Calculated properties

At the PBE level, MgO4Zn3 (Cm) shows a shortest Mg nearest-neighbour distance of 1.981 angstrom and a largest Mg–ligand distance in the first coordination shell of 1.996 angstrom.